DFT results

With SevenNet-0 (machine-learned potential), we obtain for monoclinic Fe3Co8Pd2 (No. 12) a V/N of 11.7 Å³ per atom.

Calculations on a two-dimensional (2D) nanosheet of monoclinic ZrTeS4 (No. 10) (3 layers) with r2SCAN+rVV10 yield a valence band maximum below the vacuum level of 6.14 eV.

With PBEsol+D3(BJ), we obtain for MgGeAs2 (I-42d) a calculated largest Eg near the Fermi energy of 0.709 eV and a calculated gap between the highest occupied and lowest unoccupied levels of 0.709 eV.

With DFT-r2SCAN, we obtain for monoclinic Hf3ZrZn2In5 (No. 6) a bulk modulus K of 101 GPa.

Calculations on a neutral vacant copper site (9-fold site) in monoclinic Cu2HfSe3 (No. 11) (24-atom cell, from the pure elements) with MACE-MPA-0+D3(BJ) (machine-learned potential) yield a formation energy E_f of -0.27 eV.

Calculations on Sc2CuGa2 (C2/m) with AM05 (remark: doubtful: it includes the strain energy of another functional's geometry) yield a ΔEf of -0.55 eV atom⁻¹.

With DFT-HSE06, we obtain for titanium incorporated on the tin sublattice in chalcopyrite zinc tin arsenide (25% Ti) an a of 5.858 Å, a c-axis length of 11.65 Å, a ⟨d⟩ from the doped site to its 4 NNs of 2.483 Å and a change in average atomic volume of -2.018 %.

With DFT-r2SCAN, we obtain for Pb substituting for Bi in Y4GeBiSe2 (P2/m) (1 in 4) an electronic DOS in a window of about ±0.4 eV centered on the Fermi energy of 0.241 states/eV per atom.

With r2SCAN+D3(BJ)-ATM, we obtain for a two-dimensional (2D) nanosheet of scandium iodide an EA of 4.05 eV.

Calculations on the tetragonal Y5SiSe4(1 0 0) surface (No. 87) (18.1 Å film) with DFT-r2SCAN yield an electron work function of 2.55 eV.

Calculations on the monoclinic Ta6Nb(1 0 0) surface (No. 12) (15.4 Å film) with DFT-PBEsol yield an electron work function of 4.15 eV.

With DFT-HSE06, we obtain for tetragonal CaMg4Ge3 (No. 123) an electronic DOS in a window of about ±0.4 eV centered on the Fermi energy of 0.134 states/eV per atom.

With r2SCAN+SOC, we obtain for the monoclinic PdAg4Sn(0 1 0) surface (No. 12) (6.4 Å film) an electronic DOS in a window of about ±0.2 eV centered on the Fermi energy of 0.360 states/eV per atom.

Calculations on a neutral ruthenium interstitial in trigonal BaRuSbO6 (No. 149) (27-atom cell) with DFT-r2SCAN yield a maximum atomic displacement in the host lattice of 0.261 Å.

With vdW-DF3-opt1, we obtain for tetragonal sodium disulfide (No. 139) (remark: doubtful) a direction-averaged hole mass mh (harmonic mean) of 1.034 mₑ.

Calculations on the tetragonal SrHfPd2(1 1 0) surface (No. 123) (4.8 Å film) with TM yield an electronic DOS in a window of about ±0.2 eV centered on the Fermi energy of 0.732 states/eV per atom.